First-principles data

[r2SCAN] MnCr2GeS6 (space group #146): m_h* (ab plane) = 2.2 m₀, c-axis hole effective mass = 0.83 m₀
[r²SCAN+rVV10] BaMg2ZnSe4 (space group #63): c-axis hole effective mass = 0.31 m₀, hole effective mass along [100] = 1.8 m₀, m_h* (∥ b) = 2.0 m₀
[r2SCAN] Ag6PtF12 (space group #148): μ_0M = 0.082 T, Fermi-level spin polarization = -100 %
[r2SCAN] Rh6Zn5Sb (space group Immm): reflectivity (450 nm) = 51 %, reflectivity (550 nm) = 52 %, reflectivity (633 nm) = 51 %, reflectivity (650 nm) = 51 %
[r2SCAN] Cs2NbO4H (space group #36): energy above hull (E_hull) = 50 meV atom⁻¹, cohesive energy = 4.89 eV/atom, theoretical density = 3.63 g/cc
[r²SCAN+rVV10] Ba8Bi5S (space group #82): average Bader volume of Ba = 31.0 Å3, average Bader volume of Bi = 56.4 Å3, average Bader volume of S = 41.2 Å3
[r2SCAN] La2Pt4Sn3Sb (space group #115): tin 5s occupation number per atom = 1.4, Sn 5s-band center vs. E_F (occupied states) = -7.96 eV, tin 5p occupation number per atom = 2.7, Sn 5p-band center vs. E_F (occupied states) = -3.44 eV, antimony 5s occupation number per atom = 1.6, Sb 5s-band center vs. E_F (occupied states) = -10.27 eV
[r2SCAN] Sr2VS4 (space group Pnma): μ_0M = 0.067 T, Fermi-level spin polarization = 100 %
[r2SCAN] CaPt2Ga4 (space group Pnma): average Bader charge of Ca = 1.37 e, average Bader charge of Pt = -1.46 e, average Bader charge of Ga = 0.39 e
[r2SCAN] BaHf3N4 (space group P63/mmc): Fermi-level density of states g(E_F) in the presence of SOC = 0.26 per eV per atom
[r2SCAN] Ba2Rh4Sn3Sb (space group #115): ρλ along the worst axis = 89.2 ×10⁻¹⁶ Ω m², spin polarisation of the current = 4 %
[r2SCAN] IrAuSn2 (space group #164): imaginary part of the interband dielectric function at 0.5 eV = 22, imaginary part of the interband dielectric function at 0.75 eV = 19, imaginary part of the interband dielectric function at 1 eV = 19, imaginary part of the interband dielectric function at 1.25 eV = 20, imaginary part of the interband dielectric function at 1.5 eV = 22, imaginary part of the interband dielectric function at 2 eV = 16